First-principles data

formula  space group  method  result
In2ZnIr  P6_3/mmc  r²SCAN  main component Vzz of the EFG tensor at Zn 12.1 ×10²¹ V/m²; EFG asymmetry (Zn) 0.00; Zn NQCC (absolute value) 35.8 MHz; frequency of the uppermost Zn NQR line 10.7 MHz; main component Vzz of the EFG tensor at In -6.15 ×10²¹ V/m²; EFG asymmetry (In) 0.00
Ni7Pt2Cu  P-1  r²SCAN  main component Vzz of the EFG tensor at Cu -1.45 ×10²¹ V/m²; EFG asymmetry (Cu) 0.84; Cu NQCC (absolute value) 7.73 MHz; frequency of the uppermost Cu NQR line 4.29 MHz
ScSbSe3  P2_1/m  r2SCAN+rVV10  main component Vzz of the EFG tensor at Sc 0.93 ×10²¹ V/m²; EFG asymmetry (Sc) 0.17; Sc NQCC (absolute value) 4.93 MHz; frequency of the uppermost Sc NQR line 1.05 MHz; main component Vzz of the EFG tensor at Sb -8.56 ×10²¹ V/m²; EFG asymmetry (Sb) 0.04
Ti2HfC3  P-3m1  r²SCAN  main component Vzz of the EFG tensor at Hf 1.93 ×10²¹ V/m²; EFG asymmetry (Hf) 0.00; Hf NQCC (absolute value) 157 MHz; frequency of the uppermost Hf NQR line 33.7 MHz; main component Vzz of the EFG tensor at Ti -0.17 ×10²¹ V/m²; EFG asymmetry (Ti) 0.00
MnCuRb2Cl5  Cmc2_1  r2SCAN+U+rVV10  main component Vzz of the EFG tensor at Cu 7.46 ×10²¹ V/m²; EFG asymmetry (Cu) 0.28; Cu NQCC (absolute value) 39.7 MHz; frequency of the uppermost Cu NQR line 20.1 MHz; main component Vzz of the EFG tensor at Mn -2.73 ×10²¹ V/m²; EFG asymmetry (Mn) 0.86
Nb2Cu3K3Se8  C2/c  r2SCAN+rVV10  main component Vzz of the EFG tensor at Nb -3.39 ×10²¹ V/m²; EFG asymmetry (Nb) 0.97; Nb NQCC (absolute value) 26.2 MHz; frequency of the uppermost Nb NQR line 4.02 MHz
CoCaSr3O6  R-3c  r2SCAN+U  main component Vzz of the EFG tensor at O 10.4 ×10²¹ V/m²; EFG asymmetry (O) 0.11; O NQCC (absolute value) 6.43 MHz; frequency of the uppermost O NQR line 1.92 MHz
AgSr2O2F2  I4/mmm  r²SCAN  main component Vzz of the EFG tensor at O 15.2 ×10²¹ V/m²; EFG asymmetry (O) 0.10; O NQCC (absolute value) 9.40 MHz; frequency of the uppermost O NQR line 2.81 MHz; main component Vzz of the EFG tensor at F -0.17 ×10²¹ V/m²; EFG asymmetry (F) 0.00
VK2SeS2  P-1  r2SCAN+rVV10  main component Vzz of the EFG tensor at V 6.05 ×10²¹ V/m²; EFG asymmetry (V) 0.48; V NQCC (absolute value) 7.61 MHz; frequency of the uppermost V NQR line 1.59 MHz; main component Vzz of the EFG tensor at Se -3.40 ×10²¹ V/m²; EFG asymmetry (Se) 0.61
MnCuSe4  P2_1/c  r²SCAN  main component Vzz of the EFG tensor at Cu -0.44 ×10²¹ V/m²; EFG asymmetry (Cu) 0.73; Cu NQCC (absolute value) 2.35 MHz; frequency of the uppermost Cu NQR line 1.27 MHz; main component Vzz of the EFG tensor at Mn 0.84 ×10²¹ V/m²; EFG asymmetry (Mn) 0.90
PtLa4AsS2  P2/m  r2SCAN+rVV10  main component Vzz of the EFG tensor at As 1.42 ×10²¹ V/m²; EFG asymmetry (As) 0.75; As NQCC (absolute value) 10.7 MHz; frequency of the uppermost As NQR line 5.82 MHz
Pt3Li2B  P4_332  r²SCAN  main component Vzz of the EFG tensor at Li -0.10 ×10²¹ V/m²; EFG asymmetry (Li) 0.00; Li NQCC (absolute value) 0.096 MHz; frequency of the uppermost Li NQR line 0.048 MHz; main component Vzz of the EFG tensor at B -0.76 ×10²¹ V/m²; EFG asymmetry (B) 0.00